HSE06 gives TiS3 (space group Cmcm) an electronic contribution to the dielectric constant of 8.50, an index of refraction of 2.92, a linear birefringence of 0.878, a normal-incidence reflectance below the band gap of 0.239 and an optical polarizability of 12.9 Å³ per formula unit.
HSE06 gives marcasite LiO2 (space group Pnnm) an electronic contribution to the dielectric constant of 2.74, an index of refraction of 1.66, a linear birefringence of 0.134, a normal-incidence reflectance below the band gap of 0.061 and an optical polarizability of 2.35 Å³ per formula unit.
HSE06 predicts that Ba3CrSn2O9 (space group C2/m) has an electronic contribution to the dielectric constant of 4.79, an index of refraction of 2.19, a linear birefringence of 0.099, a normal-incidence reflectance below the band gap of 0.139 and an optical polarizability of 26.8 Å³ per formula unit.
HSE06 predicts that MgHgZn2S4 (space group I-42m) has an electronic contribution to the dielectric constant of 5.21, an index of refraction of 2.28, a linear birefringence of 0.019, a normal-incidence reflectance below the band gap of 0.153 and an optical polarizability of 24.3 Å³ per formula unit.